Formula; Space group; System; lab value; Functional; Result
AcP; Fm-3m; temperature: 300, bands: hse06, carriers: electrons, doping: 19; -; AMSET without the carriers' screening of phonons (r²SCAN's bands fitted to HSE06's, with spin-orbit coupling); "mobility of electrons at 300 K by AMSET 233 cm²/(V s); mobility of electrons at 300 K by AMSET along the second-best axis 233 cm²/(V s); share of polar phonons in the pure crystal's scattering of electrons at 300 K 97 %; rate at which polar phonons scatter electrons in the pure crystal at 300 K 37.1 per ps; mobility with 10¹⁹ electrons per cm³ at 300 K by AMSET 171 cm²/(V s); conductivity with 10¹⁹ electrons per cm³ at 300 K by AMSET 274 S/cm"
AsGeInSe; R3m; temperature: 300, bands: hse06, carriers: electrons, doping: 19; -; AMSET without the carriers' screening of phonons (r²SCAN's bands fitted to HSE06's, with spin-orbit coupling); "mobility of electrons at 300 K by AMSET 473 cm²/(V s); mobility of electrons at 300 K by AMSET along the second-best axis 467 cm²/(V s); share of polar phonons in the pure crystal's scattering of electrons at 300 K 89 %; rate at which polar phonons scatter electrons in the pure crystal at 300 K 13.0 per ps; mobility with 10¹⁹ electrons per cm³ at 300 K by AMSET 225 cm²/(V s); conductivity with 10¹⁹ electrons per cm³ at 300 K by AMSET 360 S/cm"
STe4; C2; temperature: 300, bands: hse06, carriers: electrons, doping: 19; -; AMSET without the carriers' screening of phonons (r²SCAN's bands fitted to HSE06's, with spin-orbit coupling); "mobility of electrons at 300 K by AMSET 135 cm²/(V s); mobility of electrons at 300 K by AMSET along the second-best axis 136 cm²/(V s); share of polar phonons in the pure crystal's scattering of electrons at 300 K 72 %; rate at which polar phonons scatter electrons in the pure crystal at 300 K 22.0 per ps; mobility with 10¹⁹ electrons per cm³ at 300 K by AMSET 98 cm²/(V s); conductivity with 10¹⁹ electrons per cm³ at 300 K by AMSET 156 S/cm"
Sr2CuBi; Fm-3m; temperature: 300, carriers: electrons, doping: 19; -; AMSET, without screening, in r²SCAN with spin-orbit coupling; "mobility of electrons at 300 K by AMSET 908 cm²/(V s); Seebeck coefficient with 10¹⁹ electrons per cm³ at 300 K by AMSET -302 μV/K"
Cu6HgSe8Ti2; P-4m2; temperature: 300, bands: hse06, carriers: electrons, doping: 19; -; AMSET without the carriers' screening of phonons (r²SCAN's bands fitted to HSE06's, with spin-orbit coupling); "mobility of electrons at 300 K by AMSET 0.0 cm²/(V s); mobility of electrons at 300 K by AMSET along the second-best axis 0.0 cm²/(V s); share of polar phonons in the pure crystal's scattering of electrons at 300 K 57 %; rate at which polar phonons scatter electrons in the pure crystal at 300 K 250.4 per ps; mobility with 10¹⁹ electrons per cm³ at 300 K by AMSET 0.0 cm²/(V s); conductivity with 10¹⁹ electrons per cm³ at 300 K by AMSET 0.00 S/cm"
AcAs; Fm-3m; temperature: 300, bands: hse06, carriers: electrons, doping: 19; -; AMSET without the carriers' screening of phonons (r²SCAN's bands fitted to HSE06's, with spin-orbit coupling); "mobility of electrons at 300 K by AMSET 216 cm²/(V s); mobility of electrons at 300 K by AMSET along the second-best axis 216 cm²/(V s); share of polar phonons in the pure crystal's scattering of electrons at 300 K 98 %; rate at which polar phonons scatter electrons in the pure crystal at 300 K 47.8 per ps; mobility with 10¹⁹ electrons per cm³ at 300 K by AMSET 175 cm²/(V s); conductivity with 10¹⁹ electrons per cm³ at 300 K by AMSET 281 S/cm"
Cu3ScSe3; R-3; temperature: 300, bands: hse06, carriers: electrons, doping: 19; -; AMSET without the carriers' screening of phonons (r²SCAN's bands fitted to HSE06's, with spin-orbit coupling); "mobility of electrons at 300 K by AMSET 29 cm²/(V s); mobility of electrons at 300 K by AMSET along the second-best axis 27 cm²/(V s); share of polar phonons in the pure crystal's scattering of electrons at 300 K 94 %; rate at which polar phonons scatter electrons in the pure crystal at 300 K 57.4 per ps; mobility with 10¹⁹ electrons per cm³ at 300 K by AMSET 22 cm²/(V s); conductivity with 10¹⁹ electrons per cm³ at 300 K by AMSET 36 S/cm"
Cu3ITe3Ti; R3m; temperature: 300, bands: hse06, carriers: electrons, doping: 19; -; AMSET without the carriers' screening of phonons (r²SCAN's bands fitted to HSE06's, with spin-orbit coupling); "mobility of electrons at 300 K by AMSET 32 cm²/(V s); mobility of electrons at 300 K by AMSET along the second-best axis 34 cm²/(V s); share of polar phonons in the pure crystal's scattering of electrons at 300 K 68 %; rate at which polar phonons scatter electrons in the pure crystal at 300 K 20.1 per ps; mobility with 10¹⁹ electrons per cm³ at 300 K by AMSET 16 cm²/(V s); conductivity with 10¹⁹ electrons per cm³ at 300 K by AMSET 26 S/cm"
InKSb4; Fdd2; temperature: 300, bands: hse06, carriers: electrons, doping: 19; -; AMSET without the carriers' screening of phonons (r²SCAN's bands fitted to HSE06's, with spin-orbit coupling); "mobility of electrons at 300 K by AMSET 422 cm²/(V s); mobility of electrons at 300 K by AMSET along the second-best axis 538 cm²/(V s); share of polar phonons in the pure crystal's scattering of electrons at 300 K 92 %; rate at which polar phonons scatter electrons in the pure crystal at 300 K 18.5 per ps; mobility with 10¹⁹ electrons per cm³ at 300 K by AMSET 256 cm²/(V s); conductivity with 10¹⁹ electrons per cm³ at 300 K by AMSET 410 S/cm"
KSbSn; P63mc; temperature: 300, bands: hse06, carriers: electrons, doping: 19; -; AMSET without the carriers' screening of phonons (r²SCAN's bands fitted to HSE06's, with spin-orbit coupling); "mobility of electrons at 300 K by AMSET 246 cm²/(V s); mobility of electrons at 300 K by AMSET along the second-best axis 303 cm²/(V s); share of polar phonons in the pure crystal's scattering of electrons at 300 K 88 %; rate at which polar phonons scatter electrons in the pure crystal at 300 K 25.1 per ps; mobility with 10¹⁹ electrons per cm³ at 300 K by AMSET 167 cm²/(V s); conductivity with 10¹⁹ electrons per cm³ at 300 K by AMSET 267 S/cm"
In3Li3Ni4PbZr4; R3m; temperature: 300, bands: hse06, carriers: electrons, doping: 19; -; AMSET without the carriers' screening of phonons (r²SCAN's bands fitted to HSE06's, with spin-orbit coupling); "mobility of electrons at 300 K by AMSET 123 cm²/(V s); mobility of electrons at 300 K by AMSET along the second-best axis 130 cm²/(V s); share of polar phonons in the pure crystal's scattering of electrons at 300 K 98 %; rate at which polar phonons scatter electrons in the pure crystal at 300 K 18.6 per ps; mobility with 10¹⁹ electrons per cm³ at 300 K by AMSET 82 cm²/(V s); conductivity with 10¹⁹ electrons per cm³ at 300 K by AMSET 131 S/cm"
Pt3Sb4Zr3; I-43d; -; -; AMSET without the carriers' screening of phonons (r²SCAN's bands fitted to HSE06's, with spin-orbit coupling); "mobility of electrons at 300 K by AMSET 129 cm²/(V s); peak power factor with electrons at 300 K by AMSET 21.9 μW/(cm K²); Seebeck coefficient with 10¹⁹ electrons per cm³ at 300 K by AMSET -284 μV/K; peak figure of merit with electrons at 300 K for an assumed lattice 0.47; mobility of electrons at 300 K by AMSET along the second-best axis 129 cm²/(V s); rate at which polar phonons scatter electrons in the pure crystal at 300 K 22.4 per ps"
GeKSb; Pnma; -; -; AMSET without the carriers' screening of phonons (r²SCAN's bands fitted to HSE06's, with spin-orbit coupling); "mobility of electrons at 300 K by AMSET 55 cm²/(V s); peak power factor with electrons at 300 K by AMSET 31.0 μW/(cm K²); Seebeck coefficient with 10¹⁹ electrons per cm³ at 300 K by AMSET -419 μV/K; peak figure of merit with electrons at 300 K for an assumed lattice 0.65; mobility of electrons at 300 K by AMSET along the second-best axis 1 cm²/(V s); rate at which polar phonons scatter electrons in the pure crystal at 300 K 78.5 per ps"
sulvanite-type Cu3VTe4; P-43m; temperature: 300, bands: hse06, carriers: electrons, doping: 19; -; AMSET without the carriers' screening of phonons (r²SCAN's bands fitted to HSE06's, with spin-orbit coupling); "mobility of electrons at 300 K by AMSET 89 cm²/(V s); mobility of electrons at 300 K by AMSET along the second-best axis 89 cm²/(V s); share of polar phonons in the pure crystal's scattering of electrons at 300 K 95 %; rate at which polar phonons scatter electrons in the pure crystal at 300 K 18.0 per ps; mobility with 10¹⁹ electrons per cm³ at 300 K by AMSET 49 cm²/(V s); conductivity with 10¹⁹ electrons per cm³ at 300 K by AMSET 79 S/cm"
Cs2Pd3PtSe6; R-3m; temperature: 300, carriers: electrons, doping: 19; -; AMSET in r²SCAN with spin-orbit coupling; "mobility of electrons at 300 K by AMSET 29 cm²/(V s); Seebeck coefficient with 10¹⁹ electrons per cm³ at 300 K by AMSET -447 μV/K; peak power factor with electrons at 300 K by AMSET 66.1 μW/(cm K²)"
AlSb; -; temperature: 300, bands: hse06, carriers: electrons, doping: 19; electron mobility = 200 cm²/(V s) (cubic, 300 K); AMSET (r²SCAN's bands fitted to HSE06's, with spin-orbit coupling); "mobility of electrons at 300 K by AMSET 422 cm²/(V s); mobility of electrons at 300 K by AMSET along the second-best axis 422 cm²/(V s); share of polar phonons in the pure crystal's scattering of electrons at 300 K 56 %; rate at which polar phonons scatter electrons in the pure crystal at 300 K 6.7 per ps; mobility with 10¹⁹ electrons per cm³ at 300 K by AMSET 194 cm²/(V s); conductivity with 10¹⁹ electrons per cm³ at 300 K by AMSET 310 S/cm"
In2MgO6Sn; R3; temperature: 300, bands: hse06, carriers: electrons, doping: 19; -; AMSET (r²SCAN's bands fitted to HSE06's, with spin-orbit coupling); "mobility of electrons at 300 K by AMSET 270 cm²/(V s); mobility of electrons at 300 K by AMSET along the second-best axis 274 cm²/(V s); share of polar phonons in the pure crystal's scattering of electrons at 300 K 97 %; rate at which polar phonons scatter electrons in the pure crystal at 300 K 23.8 per ps; mobility with 10¹⁹ electrons per cm³ at 300 K by AMSET 169 cm²/(V s); conductivity with 10¹⁹ electrons per cm³ at 300 K by AMSET 271 S/cm"
BaBiMg2Sb; P3m1; temperature: 300, bands: hse06, carriers: electrons, doping: 19; -; AMSET (r²SCAN's bands fitted to HSE06's, with spin-orbit coupling); "mobility of electrons at 300 K by AMSET 83 cm²/(V s); mobility of electrons at 300 K by AMSET along the second-best axis 116 cm²/(V s); share of polar phonons in the pure crystal's scattering of electrons at 300 K 96 %; rate at which polar phonons scatter electrons in the pure crystal at 300 K 59.0 per ps; mobility with 10¹⁹ electrons per cm³ at 300 K by AMSET 133 cm²/(V s); conductivity with 10¹⁹ electrons per cm³ at 300 K by AMSET 213 S/cm"